Computed values

formula	space group	case	functional	remark	result
Cs2RbOCl	Cmcm, no. 63	-	r²SCAN+D4	-	theoretical maximum gap around the Fermi energy 1.602 eV; theoretical gap between the highest occupied and lowest unoccupied levels 1.602 eV
Ga3PAs2	P3m1, no. 156	Te_P center (site 2 of 2), 16.7% Te	HSE06	-	theoretical maximum gap around the Fermi energy 1.312 eV; theoretical gap between the highest occupied and lowest unoccupied levels 0.000 eV
Ba8AgAs5	I-4, no. 82	Ge_As center (site 1 of 2), 5% Ge	B1WC	doubtful	theoretical maximum gap around the Fermi energy 0.883 eV
Ruddlesden-Popper barium orthostannate	I4/mmm, no. 139	Ni_Sn center, 1 in 5	PBE0	doubtful	theoretical maximum gap around the Fermi energy 3.289 eV
RhBiS	P213, no. 198	Sb_Bi center, 1 in 8	PBEsol	-	theoretical maximum gap around the Fermi energy 0.420 eV; theoretical gap between the highest occupied and lowest unoccupied levels 0.420 eV
YAgSSe	Cmm2	neutral Y vacancy (next to 4 S and 2 Se), 32-atom cell	mBJ	-	theoretical maximum gap around the Fermi energy 1.293 eV; theoretical gap between the highest occupied and lowest unoccupied levels 0.000 eV
Ba3GeO5	P-43m, no. 215	Cs_Ba center, 1 in 12	r²SCANh	-	theoretical maximum gap around the Fermi energy 2.608 eV; theoretical gap between the highest occupied and lowest unoccupied levels 0.882 eV; net spin magnetic moment per cell 1 μ_B; highest spin moment of any atom 0.489 μ_B
Sr2AlNbO6 (strontium aluminum niobate)	Fm-3m, no. 225	Y_Nb center, 1 in 4	HSE06	-	theoretical maximum gap around the Fermi energy 4.046 eV; theoretical gap between the highest occupied and lowest unoccupied levels 0.000 eV